DFT results

* CuIn<sub>3</sub>Sc<sub>3</sub>Si<sub>2</sub> (space group No. 189): r²SCAN formation energy per atom -0.46 eV/atom
* CsK2Mo3F12 (space group R-3m): HSE06 calculated bandgap 3.47 eV
* C<sub>6</sub>H<sub>4</sub>BrHgNO<sub>2</sub> (space group No. 15): r²SCAN+rVV10 shifted to the HSE06 gap n<sub>∞</sub> 1.88, electronic contribution to the dielectric constant 3.53, 589 nm refractive index 1.93, optical birefringence (λ → ∞) 0.159, refractive-index anisotropy at 589 nm 0.173, Abbe's number 23
* CrRhGa2 (space group Fm-3m): r²SCAN average Bader charge of Cr 0.67 e, average Bader charge of Rh -1.01 e, average Bader charge of Ga 0.17 e
* C<sub>12</sub>H<sub>12</sub>B<sub>2</sub>F<sub>4</sub>N<sub>4</sub>O (space group No. 4): r²SCAN+rVV10 calculated direct band gap 2.43 eV
* ordered W<sub>0.5</sub>Mo<sub>0.5</sub>Te<sub>0.5</sub>Se<sub>1.5</sub> (space group No. 187): r²SCAN+rVV10 Mo–Se nearest-neighbor distance 2.54 angstrom, W–Se nearest-neighbor distance 2.54 angstrom, Mo–Te nearest-neighbor distance 2.69 angstrom
* CaIn2F8 (space group C2/m): r²SCAN principal EFG component V<sub>zz</sub> at the Ca site 2.46 ×10²¹ V/m², asymmetry parameter η of the Ca EFG tensor 0.55, magnitude of e²qQ/h at the Ca site 2.43 MHz, highest NQR transition frequency for Ca 0.504 MHz, principal EFG component V<sub>zz</sub> at the In site 4.75 ×10²¹ V/m², asymmetry parameter η of the In EFG tensor 0.01
* KLiPa2S5 (space group I4/mcm): HSE06 calculated direct band gap 0.83 eV
* MnPt (platinum manganese) (space group No. 123): r²SCAN Fermi-level density of states 0.088 per eV per atom
* Ga<sub>3</sub>ZnZr<sub>4</sub> (space group No. 25): r²SCAN mean Bader atomic volume of zirconium 16.6 Å3, mean Bader atomic volume of zinc 20.8 Å3, mean Bader atomic volume of gallium 22.2 Å3
* Ag3SnBr2F6 (space group C2/m): r²SCAN N(E<sub>F</sub>) with SOC 0.40 per eV per atom
* AlAsO<sub>5</sub>Pb (space group No. 15): r²SCAN As–O nearest-neighbor distance 1.68 angstrom, Al–O nearest-neighbor distance 1.81 angstrom, Pb–O nearest-neighbor distance 2.30 angstrom
* B<sub>6</sub>SiW<sub>12</sub> (space group No. 204): r²SCAN calculated bandgap 0.00 eV
* Tm3FeSi3 (space group C2/m): r²SCAN elastic stiffness constant C<sub>46</sub> 3.3 GPa
* F<sub>5</sub>GeLi (space group No. 15): r²SCAN elastic stiffness constant C<sub>11</sub> 56.5 GPa, elastic stiffness constant C<sub>12</sub> 24.5 GPa, elastic stiffness constant C<sub>13</sub> 33.4 GPa, elastic stiffness constant C<sub>22</sub> 14.8 GPa, elastic stiffness constant C<sub>23</sub> 15.5 GPa, elastic stiffness constant C<sub>33</sub> 104 GPa
* ordered Mg<sub>2.5</sub>Zn<sub>0.5</sub>PdIn (space group No. 127): r²SCAN n(In 5p) per atom summed over filled states 3.0, occupied In 5p band center relative to the Fermi level -2.71 eV